First-principles data

ordered CuGaTe0.5S1.5 (#5) | HSE06 | enthalpy of formation -0.6 eV/atom